monoclinic HfS$_6$Zr$_2$ [C2/m] | mBEEF (remark: doubtful) | effective mass of electrons 0.71 m_0
tetragonal GeO$_4$Ti [I$\bar{4}$m2], biaxial ε$_∥$ = -2%, (001) plane | HSE06 hybrid DFT | theoretical energy band gap 4.26 eV
monoclinic C$_3$Mo$_2$Ti$_2$ [C2/m] | HSE06 hybrid DFT (remark: without LO-TO splitting) | ω$_{max}$(Γ) 750 1/cm
Pt5Ag [Cmmm] | GGA-PBEsol | B$_0$ 255 GPa
rhombohedral AsIn$_4$NP$_2$ [R3m], at 6 gigapascals | GFN1-xTB (tight binding) | V/N 22.5 Å^3/atom
Sc2AlGa [P4/mmm] | PET-OMAD-S (machine-learned potential) | V/N 18.4 Å^3/atom
tetragonal AuInNi$_2$ [P4/mmm] | GGA-PBEsol | ΔH$_f$ -0.14 eV/atom
orthorhombic Pb$_4$S$_3$Se$_2$Sn [Imm2], biaxial ε$_∥$ = -1%, (100) plane | SevenNet-l3i5 (machine-learned potential) | V/N 27.5 Å^3/atom